Calculated properties

With transition-state theory on PBEsol with r2SCAN+rVV10's prefactor, we obtain for a lone Rh ad-atom on Au(111) (remark: the same calculation in r2SCAN+rVV10 missed its lab check on barriers; functionals disagree on its spin) a k$_{hop}$ per path along the easiest direction (T = 25 °C) of 9.4e+09 s⁻¹, a k$_{hop}$ per path along the easiest direction (T = 100 °C) of 2.9e+10 s⁻¹ and a k$_{hop}$ per path along the easiest direction (T = 250 °C) of 1e+11 s⁻¹. With r²SCAN, we obtain for ZrO2 (P42/nmc) (tetragonal structure, in tension along [100], other stresses relaxed) (remark: not checked against measurements; the functionals may not fail in the same way; in r2SCAN an instability sets in before the peak) an engineering strain corresponding to the ideal tensile strength of 35 %.